A surface Hf atom (bonded to 6 O, and to O of the adsorbate; 1.1 Å below the adsorbate-free surface's top heavy atom) beside intact adsorbed SiMe3(OMe) on bare monoclinic HfO2(-111) (coverage 0.76 per nm²) was studied in r2SCAN+rVV10, where its shortest Hf-O bond distance equals 2.08 Å, its Hf-O bond length (max) equals 2.29 Å and its Hf–O(ads) bond length equals 2.34 Å.